DFT results

| Compound | Space group | System | Method | Remark | Result |
|---|---|---|---|---|---|
| the aqueous oxidation of the In-As bond of In(OH)2(H2O)-AsH2 (a cluster model of InAs) by H2O2 with H3O⁺ | - | 3 further explicit waters, etchant at 1 mol/L, its parts already together, multistep oxidation | B3LYP-D4/C-PCM | this method missed its lab check; B3LYP-D4 and ωB97M-V disagree, so the saddle may be misplaced; the metal has fewer neighbors than in many solids, so may react far more easily than its film; the metal may hold too few waters; ωB97M-V's barriers on metals are below measured ones | free energy rise between the two structures that determine the ωB97M-V barrier (25 °C) 89.1 kJ/mol |
| clean Ge(100)-p(2×2) surface with asymmetric dimers | - | C atom (in C6H18HfN3; bonded to 3 H and N; one of 6 alike) of the adsorbed product of the step Hf(NMe2)4 → Hf(NMe2)3* + NMe2*, at a coverage of 0.78/nm² | r2SCAN ΔSCF on r2SCAN+rVV10 geometries | its lab check passed, but had no case like this; the product may have lower forms | C 1s core ionization energy (relative to the vacuum level of the surface with no adsorbate, calibrated using one experimental peak) 290.63 eV |
| SiO2/Si0.75Ge0.25(110) stack with the Si0.75Ge0.25 coherently strained to silicon | - | O atom (bonded to 2 Si at 1.63 to 1.67 Å with an angle of 127°; 3.2 Å from the defect's centre; 0.9 Å into the amorphous SiO2 from the interface) at a Si dangling bond (backed by two Si and one Ge) (charge 0; spin moment 1 μB; 0.9 Å into the Si0.75Ge0.25 from the interface) in a stack | HSE06 ΔSCF | atoms' shifts narrowly missed their lab check; one small model of the interface; the mean of any spin-split line | O 1s BE shift vs. the same atom without the defect -0.01 eV |
| Br-adsorbed Si(100) (θ = 1.7 Br/nm², clean starting surface: p(2×2), buckled dimers) | - | reaction HBr(g) → Br(surface) + 1/2 H2(g), cell area 1.18 nm² | HSE06//r2SCAN+rVV10 | r2SCAN+rVV10 missed its lab check on metals | cumulative average reaction energy up to this coverage, starting from zero -1.75 eV |
| a-In–Ga–Zn–O with cation ratio In:Ga:Zn = 3:1:2 | - | In atom (with a share of the trapped electrons; neighbours O at 2.27, 2.33 and 2.35 Å; nearest metal Zn at 3.32 Å; 1.66 Å from the defect) at an O vacancy (charge 0; the missing O was bonded to 2 In and 1 Ga; nearest metals In at 1.7 Å, In at 2.3 Å, Ga at 2.4 Å, Ga at 3.1 Å and Zn at 3.5 Å) | LAK ΔSCF on r2SCAN geometries | not checked against measurements; a learned potential made the glass; it may ionize in a larger cell | In 3d chemical shift in binding energy, referenced to the average of all In sites in the defect-free film -0.45 eV |
| hydroxylated m-ZrO2(-111) with 4.5 bridging OH/nm² | - | reaction [C4H11O3P]* + Ru(tmm)(CO)3 → [C4H11O3P]Ru(tmm)(CO)2* + CO (Ru(tmm)(CO)3 = tricarbonyl(trimethylenemethane)ruthenium) at a full inhibitor layer of butylphosphonic acid (bound by BuPO3H2 + OH* → PC4H10O3* + H2O; 4.5 per nm²), supercell area of 1.33 nm² | r2SCAN+rVV10 | not checked against measurements; the reference layer relaxed to a lower form | adsorbed-product state energy with respect to the isolated reactants 1.38 eV |
| reaction [Ta(HPO4)(OH)3(H2O)2](aq) ⇌ [Ta(HPO4)(OH)4(H2O)]⁻(aq) + H⁺(aq) | - | ligand, in any protonation state: phosphate | ωB97M-V/SMD//B3LYP-D4 with 12 explicit outer waters | this method missed its lab check; the method's mean absolute error on like measurements is 1.6 log units | acid dissociation constant (pKa) at 25 °C 6.8; standard Gibbs energy of reaction (ΔrG°) at 25 °C 38.7 kJ/mol |
| atomistic model 2 of SiO2 on the (001) surface of silicon | - | Si atom (bonded to 3 O at 1.62 to 1.64 Å and 1 Si at 2.43 Å; 1.3 Å from the defect's centre; 2.9 Å into the amorphous SiO2 from the interface) at an O vacancy (charge 0; 3.9 Å into the amorphous SiO2 from the interface) in a stack | PBEsol ΔSCF on HSE06 geometries | atoms' shifts narrowly missed their lab check; one small model of the interface; the frozen core made Si's shifts 12% too large in test molecules; includes this model's interface dipole | Si 2p core-level binding-energy shift ΔEB from the average peak position inside the pristine silicon 3.10 eV; silicon 2p chemical shift excluding final-state screening, referred to the average photoemission line inside the Si without the defect 1.40 eV; core-hole relaxation contribution to the Si 2p photoelectron binding-energy shift, with zero at the mean line inside the defect-free silicon 1.70 eV |
| α-AlF3(01-12) at its fivefold site | - | reaction AlI* + F* + HI(g) → AlI2* + HF(g) at a top Al atom (originally bonded to 5 F), 1.92 nm² cell | ωB97M-V//r2SCAN+rVV10 | not checked against measurements; a state may be metastable | ligand uptake energy (negative = exothermic) 1.19 eV |
| hydrogen-free silicon oxycarbide glass with 9 atomic percent carbon (simulated as Si42C10O64) | - | one H2O molecule | transition-state theory on PBE0-D3(BJ) on r2SCAN+rVV10 geometries | not checked against measurements; the glass is a bond-switching model; for the intact gas, which may also react with the glass; uncertain by an order of magnitude or more; a real film may be far more permeable; in some cells the gas only turns or shifts at the saddle, or the top is approximate, as no saddle converged | log₁₀[P/(mol m⁻¹ s⁻¹ Pa⁻¹)] for the dilute gas at 200 °C, 5-cell median -16.4; log₁₀[P/(mol m⁻¹ s⁻¹ Pa⁻¹)] for the dilute gas at 400 °C, 5-cell median -16.0; log₁₀[P/(mol m⁻¹ s⁻¹ Pa⁻¹)] for the dilute gas at 900 °C, 5-cell median -15.4 |
| ferroelectric Pca2_1 Hf0.5Zr0.5O2(111) film sandwiched between Ru(0001) electrodes under short-circuit conditions | - | 6 cation planes thick, ordered alloy, at +2% biaxial strain, hcp Ru strained to fit the film, abrupt single-domain model, polarization counted from cubic fluorite | RPBE on r2SCAN+rVV10 geometries | the same calculation in HSE06 missed its lab check | conduction-band offset from the electrode Fermi level (P away from the interface) 1.66 eV; Schottky barrier for electrons ΦBn (P toward the contact) 1.82 eV; hole SBH at the interface on the tail side of the polarization vector 2.42 eV; hole SBH at the interface on the head side of the polarization vector 2.25 eV |
| ruthenium at the coincidence-lattice interface between the (110) face of Mo and the (001) face of TiN | - | interfacial solute density of one atom per 0.84 nm², 12:10 surface cells in coincidence at 26.2°, TiN side strained by -1.9% and -4.1% | RPBE | not checked against measurements; an idealized interface, with no sites tried inside the TiN | segregation energy at the most stable site, relative to a substitutional site in bulk Mo (negative = favorable segregation) -0.80 eV |
| TiN(111) terminated by a full O overlayer where the next N plane would sit, with one H per three O | - | reaction O-H* + HfCp2Cl2 → O-Hf(C5H5)Cl2* + CpH (HfCp2Cl2 = dichlorobis(cyclopentadienyl)hafnium), supercell area of 0.93 nm² | RPBE//r2SCAN+rVV10 | r2SCAN+rVV10 missed its lab check on barriers; a structure isn't fully relaxed; the path was followed in a higher electronic state | energy barrier with respect to the adsorbed state 2.07 eV; transition-state energy relative to the separated reactants 2.20 eV |
| a-InGaZnO4 at a low density of 5.24 g/cm³ | - | O atom (neighbours Ga at 1.87 Å (which has 4 O), Zn at 1.88 Å (4 O), In at 2.07 Å (3 O); 3.45 Å from the defect) at an O vacancy holding one H (charge 0; as H on metal; the missing O was bonded to 2 Ga and 2 Zn; nearest metals Ga at 1.7 Å, Zn at 2.5 Å, Ga at 2.9 Å, In at 3.3 Å and Zn at 3.5 Å) | LAK on r2SCAN geometries | a learned potential made the glass; this form is never the stable one in HSE06 | atomic s spin population ρs in the PAW sphere 0.006 electrons; atomic p spin population (PAW sphere) 0.051 electrons |
| CoSi2 | No. 225 | aluminum diffusion via vacancies, substitutional on the Si site, paired with V_Si | r2SCAN | a structure wasn't relaxed in its final electronic state | Bader charge on Al at the saddle point 2.06 e; m_Al at the TS 0.0 Bohr magnetons; saddle-point relaxation volume 1.8 Å^3; shortest Al–Co separation in the transition-state geometry 2.38 Å; shortest Al–Si separation in the transition-state geometry 2.61 Å |
| vapor-phase elimination of atomic Cl from NiCl2 to give NiCl | - | - | ωB97M-V//ωB97X-D3(BJ) | not checked against measurements; an electronic state is unsure | BDE at 0 K 3.74 eV |